compound	space group	case	functional	result
Hg3V2O6	P21/c	-	DD-r2SCANH with spin-orbit coupling	excess of the least direct gap over the band gap by DD-r2SCANH 0.42 eV
Ta2Pt2InGa	P-4m2	-	r²SCAN	net magnetic moment 0.00 μB/atom
Mg4Al2Te7	Cc	-	HSE06	theoretical band gap 2.89 eV
Cu2Ta3NbO11	Cc	-	r2SCAN+U	volume 12.3 Å³/atom
2H-WSe2	P63/mmc	-	r2SCAN+rVV10	lattice thermal conductivity in its best direction at 300 K by the Boltzmann equation in r2SCAN 57.50 W/(m K)
Ti3Nb2Al	P-3m1	-	r²SCAN	density 5.77 g/cm³; energy above competing phases 56 meV/atom; cohesive energy 5.21 eV/atom; states at Fermi level 0.64 per eV per atom
MgNiO2	R3	temperature: 300	Boltzmann equation in PET-OMat, on a structure that the potential relaxed and DFT didn't	share of the heat-carrying phonons' scattering that is by four-phonon collisions at 300 K by the Boltzmann equation in a learned potential 4.2 %; free path beyond which half of the heat is carried at 300 K by the Boltzmann equation in a learned potential 183.8 nm; lattice thermal conductivity along a at 300 K by the Boltzmann equation in a learned potential 12.69 W/(m K); lattice thermal conductivity along b at 300 K by the Boltzmann equation in a learned potential 12.69 W/(m K); lattice thermal conductivity along c at 300 K by the Boltzmann equation in a learned potential 14.01 W/(m K)
Zr4Ni2N	Fd-3m	-	r²SCAN	density 7.29 g/cm³; cohesive energy 6.11 eV/atom; states at Fermi level 0.63 per eV per atom
BaO3	Aea2	-	r²SCAN	net magnetic moment 0.00 μB/atom
La8BiS7	Fm-3m	-	r²SCAN	net magnetic moment 0.00 μB/atom
MgSnSb2	I-42d	-	HSE06	theoretical band gap 1.03 eV
OsZn5	Immm	-	PBEsol	density 10.66 g/cm³; energy above competing phases 42 meV/atom; states at Fermi level 0.29 per eV per atom
CoCu	P-3m1	-	r²SCAN	formation energy 0.05 eV/atom
LiBaN	Pnma	-	r2SCAN+rVV10	theoretical least direct gap 0.90 eV
Er7Ga2Si6	Immm	-	r2SCAN+rVV10	shear modulus 71 GPa; Young's modulus 172 GPa
Pb2Re2O9(110) slab	I-4	-	r²SCAN	ionization energy 7.47 eV